Calculated properties

According to RPBE on r2SCAN+rVV10 geometries, the Ru(0001)/w-AlN(0001)/Ru(0001) junction in short circuit (8 cation planes thick, hcp Ru strained to fit the film, abrupt single-domain model, with 1/3 H added for each outermost cation at its top interface, polarized away from the top interface) (remark: not checked against measurements; sensitive to the k-mesh) has an E<sub>z</sub> in the film (+z along the out-of-plane polarization) of 0.8 MV/cm.

At the r2SCAN ΔSCF on r2SCAN+rVV10 geometries level, a Ta atom (in C8H24N4Ta; bonded to 4 N, and to Ge of the surface) of the adsorbed product of the step Ge-H* + Ta(NMe2)5 → Ge-Ta(NMe2)4* + HNMe2 on germanium (100) surface in the 2×1 reconstruction with one hydrogen atom bonded to each dimer atom (at a coverage of 0.78/nm²) (remark: not checked against measurements; the product may have lower forms; less sure, as electrons probably drifted into a level that the hole pulls down; less sure for a transition metal in a compound) shows a core-level Ta 4f7/2 binding-energy shift relative to Ta bonded to 5 N in gaseous Ta(NMe2)5 of 0.41 eV and a final-state (screening) part of the Ta 4f7/2 shift (relative to Ta bonded to 5 N in gaseous Ta(NMe2)5) of -1.27 eV.

According to TASK on r2SCAN+rVV10 geometries, 2H-WSe<sub>2</sub> (P63/mmc) containing 2.0×10²¹ cm⁻³ substitutional Sb_Se defects (6.25% of Se sites) (layered bulk crystal, periodic neutral dopants, pristine r2SCAN+rVV10 cell, no SOC) (remark: not checked against measurements; the sampled k-points may miss some valleys) has a depth of the Fermi level below the VBM (pristine host, same hole density, compensating jellium) of 0.468 eV.

At the TASK level, C_O defect near the interface between amorphous HfO<sub>2</sub> and the amorphous InGa<sub>3</sub>Zn<sub>2</sub>O<sub>8</sub> beneath it (a-InGa<sub>3</sub>Zn<sub>2</sub>O<sub>8</sub> side of interface 1, d = 1.9 Å) (remark: one site in one model; a metastable level in HSE06; the glass itself may hold the carrier; includes a wider rearrangement of the stack; the same calculation in HSE06 missed its lab check) shows a +3/+2 trap level above the valence band edge of amorphous InGa<sub>3</sub>Zn<sub>2</sub>O<sub>8</sub> of 1.88 eV and a -1/-2 trap level above the valence band edge of amorphous InGa<sub>3</sub>Zn<sub>2</sub>O<sub>8</sub> of 2.07 eV.

According to DD-r2SCAN + one-dimensional multiphonon theory with HSE06 coupling, interstitial Ga in zinc-blende GaP (space group F-43m) (net spin 1 μB at charge +2 and 0 μB at charge +1, in a metastable form at charge +1) (remark: other routes probably dominate; such values missed their lab check badly, and real capture can be far faster) has a σ<sub>p</sub>(T = 300 K) for direct multiphonon capture of a hole at a defect of charge +1 of 4e-24 cm².

According to TASK on r2SCAN+rVV10 geometries, P-doped 2H-MoS<sub>2</sub> (P63/mmc) with 2.08% of S sites substituted (7.7×10²⁰ cm⁻³) (layered bulk crystal, periodic neutral dopants, pristine r2SCAN+rVV10 cell, no SOC) (remark: not checked against measurements) has an energy of the conduction valley at K relative to the valley between Γ and K (undoped host) of -0.072 eV and a change on doping in the energy of the conduction valley at K relative to the valley between Γ and K of 0.011 eV.

According to r2SCAN+rVV10, the ligand transfer F* + Si(CH3)3(NMe2) → NMe2* + SiF(CH3)3, which hands NMe2 to a top Ga atom (originally bonded to 3 F and 2 O) on fluorinated β-Ga2O3(010), with 11.6 F per nm² (1.37 nm² cell) (remark: the surface is metastable, as it has a lower form) has a length of the N–Ga bond formed in the reaction, in the product geometry of 2.06 Å.

According to RPBE//rev-vdW-DF2, an overlayer of NO on Al-terminated Ni<sub>2</sub>Al<sub>3</sub>(10-11) (1.21 nm² surface supercell) (remark: not checked against measurements; the surface itself rearranges; at best metastable in rev-vdW-DF2) has a coverage-averaged adsorption energy at 5.8/nm², per adsorbate, negative when stable of -2.94 eV.

According to HSE06, O-site As in alpha-Al<sub>2</sub>O<sub>3</sub> (space group No. 167) (spin magnetic moments of 0 and 1 μB in charge states +3 and +2, respectively, metastable in charge state +3) (remark: it has rearranged away from the named sites; one charge is never the lowest (negative U); such barriers missed their lab check, and real ones can be far lower) has a Marcus barrier height for electron trapping at the defect with charge +3 of 1.08 eV, an E<sub>b</sub>,p (classical, CC diagram, q = +2 before capture) of 0.26 eV and a Marcus barrier for valence-band hole capture by the +2 charge state of 0.09 eV.

According to RPBE, a Si dangling bond (backed by two O and one Si) near the interface of SiO2 on Si(111) (1.4 Å into the amorphous SiO2 from interface 1, total charge 0, reaction: Si• + H2O → Si-OH + H) (remark: one path at one site in one model; the bonds that change differ from those named; the released atom ends up bonded, not free; an end point may not be fully relaxed; only one step of a longer route, starting from an intermediate; not checked against measurements) has an E<sub>TS</sub> relative to neutral DB + H<sub>2</sub>O(g) of 0.12 eV and a FS energy referenced to the separated reactants, neutral dangling bond and gas-phase H<sub>2</sub>O of -0.48 eV.

According to r2SCAN ΔSCF on r2SCAN+rVV10 geometries, a C atom (in C2H5; bonded to 2 H and C, and to 3 Ta of the surface) of reacted ZnEt2 (split into C2H5Zn (on Ta) and C2H5 (on Ta)) on bare Ta(110) (coverage 0.81 per nm²) (remark: not checked against measurements; other products may be lower) has a core-level C 1s binding-energy shift (relative to C bonded to 2 H, C and Zn in gaseous ZnEt2, after adding the adsorbate-free surface's work function) of -0.02 eV, an initial-state part of the C 1s shift (relative to C bonded to 2 H, C and Zn in gaseous ZnEt2, after adding the adsorbate-free surface's work function) of 2.87 eV and a final-state (screening) part of the C 1s shift (relative to C bonded to 2 H, C and Zn in gaseous ZnEt2, after adding the adsorbate-free surface's work function) of -2.89 eV.

At the HSE06 on r2SCAN geometries level, a Zn atom (bonded to 4 O; 2.38 Å from the defect) at interstitial H (charge +1; as a hydroxyl; nearest metals Zn at 2.4 Å, In at 2.7 Å, In at 2.8 Å, In at 3.0 Å and In at 3.5 Å) in amorphous indium zinc oxide with an atomic In:Zn ratio of 5:1 (remark: such values missed their lab check; a learned potential made the glass; the sign means little, as η is near 1) shows a ⁶⁷Zn quadrupole coupling constant (C_Q) of -16.8 MHz.

According to HSE06 + one-dimensional multiphonon theory, Zn-site Mg paired with a vacancy on the In sublattice in InGaZnO<sub>4</sub> (space group No. 10) (with an ordered cation distribution, In sublattice site surrounded by 6 O at 2.19 Å on average, net spin moment 1 μB when the charge is 0 and 2 μB when it is -1, in a metastable geometry when it is 0) (remark: the same atoms are lower as another defect; may be a broken-symmetry spin state; the pair isn't bound at some charges; depends on the cell's size; from an extrapolated curve; near or past the s-wave limit, so it only shows fast capture; such values missed their lab check badly, and real capture can be far faster) has a σ<sub>p</sub>(T = 300 K) for direct multiphonon capture of a hole at a defect of charge -1 of 2.2e-13 cm², a σ<sub>p</sub>(T = 150 K) for direct multiphonon capture of a hole at a defect of charge -1 of 4.5e-13 cm², a σ<sub>p</sub>(T = 450 K) for direct multiphonon capture of a hole at a defect of charge -1 of 1.5e-13 cm², a C<sub>p</sub> (300 K, direct multiphonon capture, defect charge q = -1 before capture) of 1.8e-06 cm³/s and a local Arrhenius activation energy of the cross-section for capturing a hole at charge -1, near 300 K of -0.03 eV.

At the HSE06 level, Si-site Pb in β-Si<sub>3</sub>N<sub>4</sub> (charge -1, spin 1/2, about Cs symmetry, nucleus: N with 2 Si at 1.66 Å and 1 Pb at 2.13 Å, 2.13 Å from the atom with the most spin) (remark: this charge is never the stable one) shows a ¹⁴N HFC principal value A<sub>ii</sub> (lowest in magnitude) of 31.3 MHz, a ¹⁴N HFC principal value A<sub>ii</sub> (second largest in magnitude) of 31.3 MHz, a ¹⁴N hyperfine A-tensor eigenvalue with the largest absolute value of 46.6 MHz and a core contribution to A<sub>iso</sub>(¹⁴N) of -4.48 MHz.

At the HSE06 level, La on Hf's site next to N on O's site in HfO2 (space group Pca21) (in its lowest form at each charge) (remark: not checked against measurements) shows a P<sub>min</sub> (q = 0), lowest principal value of the elastic dipole tensor P<sub>ij</sub> (P > 0 for expansion) of 13.8 eV, an intermediate eigenvalue of the elastic dipole tensor in charge state 0 (positive for lattice expansion) of 15.9 eV and a largest eigenvalue of the defect force-dipole tensor at charge 0 (positive when the defect expands the lattice) of 29.1 eV.

At the RPBE ΔSCF on r2SCAN+rVV10 geometries level, a surface Ru atom (bonded to 9 Ru, and to Cl and Al of the adsorbate; level with the adsorbate-free surface's top heavy atom; one of 2 alike) beside intact adsorbed AlMeCl2 on adsorbate-free Ru(0001) (at a coverage of 0.99/nm²) (remark: its lab check passed, but had no case like this; at best metastable, as a reacted form is lower) shows a Ru 3d5/2 binding energy (referenced to the Fermi level, calibrated to one measured line) of 279.79 eV and an E<sub>B</sub>(Ru 3d5/2) − E<sub>B</sub>(substrate Ru 3d5/2) of -0.21 eV.

At the ωB97M-V//ωB97X-D3(BJ) level, gaseous Co(SiH3)(CO)3⁺ (rearranged, cation of: tricarbonyl(silyl)cobalt) shows a GS spin multiplicity of 2.

At the harmonic transition-state theory on rev-vdW-DF2 level, the reaction Al(CH<sub>3</sub>CH(CH<sub>2</sub>)CH<sub>3</sub>)2* + CuI* → Al(CH<sub>3</sub>CH(CH<sub>2</sub>)CH<sub>3</sub>)2I* + Cu* on Al/Cu-terminated θ-CuAl<sub>2</sub>(101) (remark: this method missed its lab check on barriers; only an estimate, as no saddle converged) shows a log10 of the forward rate constant in s⁻¹ at 200 °C, per site at unit coverages of 8.9, a log10 of the forward rate constant in s⁻¹ at 300 °C, per site at unit coverages of 9.3, a log10 of the forward rate constant in s⁻¹ at 400 °C, per site at unit coverages of 9.6 and a log₁₀(k_−1/s⁻¹), reverse step, per site with θ = 1 for each reacting adsorbate, T = 300 °C of 11.7.

At the LAK on r2SCAN+rVV10 geometries level, 2H-MoTe2 (P63/mmc) with Se on 6.25% of the Te sites (1.6×10²¹ cm⁻³) (bulk layered crystal, periodic array of neutral dopants, at the undoped r2SCAN+rVV10 lattice, no spin-orbit coupling) (remark: not checked against measurements) shows a change in VBM energy due to doping, with the host atom cores as reference of 0.023 eV, an unfolded spectral weight of the valence band maximum of 98 %, a VBM weight on Se of 2.3 %, a shift of the conduction band minimum on doping, referenced to the host atomic cores of 0.008 eV, a spectral weight retained by the conduction band edge of 88 % and a proportion of the CBM wavefunction residing on Se of 1.1 %.

At the r2SCAN on HSE06 geometries level, Ga-site Mg paired with N-site P in hexagonal GaN (charge 0, spin 1/2, about C3v symmetry, nucleus: Ga with 3 N at 1.92 to 1.95 Å and 1 P at 2.23 Å, 2.23 Å from the atom with the most spin, mean of 3 alike) (remark: the sign means little, as η is near 1) shows a ⁶⁹Ga quadrupolar coupling constant C<sub>Q</sub> of 9.80 MHz.

According to r2SCAN, Si-site Al paired with a H interstitial in α-quartz SiO<sub>2</sub> (μ<sub>tot</sub>(q = 0) = 0 μB, μ<sub>tot</sub>(q = -1) = 1 μB) (remark: one charge is never the lowest (negative U); one vibration describes it poorly; from an extrapolated curve; such barriers missed their lab check, and real ones can be far lower) has a classical activation energy for electron capture at charge 0, from the CC diagram of 1.02 eV and a Marcus barrier height for electron trapping at the defect with charge 0 of 0.84 eV.

At the rev-vdW-DF2 level, adsorbed CN on Ni/Si-terminated NiSi(111) shows a q<sub>ads</sub> (Bader) of -2.00 e, a ΔWF on adsorption, 1.16 nm² per adsorbate of 0.02 eV and a highest harmonic vibrational frequency of the adsorbate of 1251 cm^-1.

According to r2SCAN, an O atom (bonded to 1 In and 2 Ga at 1.89 to 2.17 Å) in amorphous indium gallium oxide with an atomic In:Ga ratio of 1:1 (pristine structure from quench run 8) (remark: such values missed their lab check; a learned potential made the glass; the sign means little, as η is near 1) has a C_Q(¹⁷O) of -4.31 MHz and an electric field gradient asymmetry parameter of 0.92.

At the PBEsol ΔSCF on r2SCAN+rVV10 geometries level, a Cl atom (bonded to In of the surface) of reacted HfCl4 (split into Cl3Hf (on In and O) and Cl (on In)) on hydroxylated bixbyite In2O3(111), with 3.4 bridging OH per nm² (coverage 0.56 per nm²) (remark: not checked against measurements; other products may be lower) shows a Cl 2p3/2 core-level shift (CLS) from the line of Cl bound to Hf in gas-phase HfCl<sub>4</sub> of -4.04 eV.

According to transition-state theory on RPBE with r2SCAN+rVV10's prefactor, a zinc adatom on aluminum (111) (remark: the same calculation in r2SCAN+rVV10 missed its lab check on barriers; only a scale, as the barrier is under 3 kT) has a hop frequency per pathway in the easiest direction at 25 °C of 2.3e+11 s⁻¹, a hop frequency per pathway in the easiest direction at 100 °C of 3.4e+11 s⁻¹, a hop frequency per pathway in the easiest direction at 250 °C of 5.3e+11 s⁻¹ and a hop frequency per pathway in the easiest direction at 400 °C of 6.7e+11 s⁻¹.

At the HSE06 level, N-site S paired with Al-site Zr in wurtzite AlN (space group No. 186) (charge -1, spin 1/2, about C1 symmetry, nucleus: Al with 3 N at 1.85 to 1.87 Å and 1 S at 2.18 Å, 3.77 Å from the atom with the most spin) (remark: the ground state is unsure) shows a ²⁷Al nuclear quadrupole coupling constant (NQCC) of 7.75 MHz, an asymmetry parameter η of 0.39, a site spin magnetisation (Voronoi-cell integration) of 0.013 electrons, a net s-electron spin within the atom's projector augmented-wave sphere of 0.002 electrons, a local p-channel spin population (PAW-sphere projection) of 0.004 electrons and a N<sub>d</sub>↑ − N<sub>d</sub>↓ in the atom's PAW sphere of 0.001 electrons.

According to HSE06+D3(BJ), an O vacancy near the interface of amorphous HfO<sub>2</sub> on monolayer MoS<sub>2</sub> (5.2 Å from interface 1 in a-HfO<sub>2</sub>, coordinated by 4 Hf) (remark: one site in one model; one charge is only metastable; a nearby site is lower; a lower state of another sort isn't counted; not converged with the cell's size; a lower structure may be missing; this method missed its lab check; includes rebonding) has a configuration coordinate displacement ΔQ for the +2/+1 transition of 17.8 amu^½ Å.

According to r2SCAN, Ti migration by the vacancy mechanism in TaB2 (space group P6/mmm) (on Ta's site, paired with a vacancy of Ta) has a titanium Bader net charge in the minimum-energy state of 1.50 e, a magnetic moment of Ti in the lowest-energy state of 0 μB, a defect relaxation volume in the ground state of -6.1 Å3, a shortest Ti-B distance in the lowest-energy state of 2.41 Å and a shortest Ti-Ta distance in the lowest-energy state of 3.09 Å.

At the r2SCAN+rVV10 level, decohesion between adjacent (0001) planes in SnS<sub>2</sub> (space group No. 164) (1T, fracture plane between atomic planes 3.03 Å apart, S termination on both cleaved faces) (remark: not checked against measurements) shows a relaxed cleavage energy (sum over both faces, 1×1 cell) of 0.280 J/m^2, a rigid decohesion energy (sum over both surfaces, no relaxation) of 0.280 J/m^2, a maximum traction under rigid separation of 1.29 GPa and an opening displacement at peak traction of 0.8 Å.

According to harmonic transition-state theory on RPBE//rev-vdW-DF2, the reaction Me-amd* → CH3CNCH3* + CH3N* on Al-terminated NiAl(100) (Me-amd: N,N'-dimethylacetamidinate) has a log10 k<sub>fwd</sub> (s⁻¹) at 200 °C of 11.7, a log10 k<sub>fwd</sub> (s⁻¹) at 300 °C of 12.1, a log10 k<sub>fwd</sub> (s⁻¹) at 400 °C of 12.3 and a log₁₀(k_−1/s⁻¹), reverse step, per site with θ = 1 for each reacting adsorbate, T = 300 °C of 7.1.

According to transition-state theory on RPBE with r2SCAN+rVV10's prefactor, an indium adatom on molybdenum (211) (remark: the same calculation in r2SCAN+rVV10 missed its lab check on barriers) has a hop frequency per pathway in the easiest direction at 25 °C of 4e+08 s⁻¹, a hop frequency per pathway in the easiest direction at 100 °C of 2.2e+09 s⁻¹, a hop frequency per pathway in the easiest direction at 250 °C of 1.5e+10 s⁻¹ and a hop frequency per pathway in the easiest direction at 400 °C of 4.3e+10 s⁻¹.

According to rev-vdW-DF2, a 6-layer stack of WS2 in AbA CaC BcB CaC AbA BcB stacking (sites lettered from the bottom, anions in capitals) (remark: not checked against measurements) has an atom-averaged electrostatic potential of layer 2 minus that of layer 1 (counting from the bottom) of 68.8 mV, an atom-averaged electrostatic potential of layer 3 minus that of layer 2 (counting from the bottom) of 60.8 mV, an atom-averaged electrostatic potential of layer 4 minus that of layer 3 (counting from the bottom) of -60.7 mV, an atom-averaged electrostatic potential of layer 5 minus that of layer 4 (counting from the bottom) of -61.2 mV and an atom-averaged electrostatic potential of layer 6 minus that of layer 5 (counting from the bottom) of -68.8 mV.